When Pb2ZnO2Cl2 in #12 ((001)-plane biaxial strain: +3%) is calculated with r2SCAN+rVV10, the theoretical E_g^dir is 2.823 eV.